Simulation summary

[HSE12] Hf1 Mn1 Sb2 (#164), (10-10) face, 13.7 Å slab (remark: doubtful): WF = 4.89 eV
[DFT-PBEsol] Hf1 Pd1 Sb1 (#62), (010) face, 10.9 Å slab: WF = 4.22 eV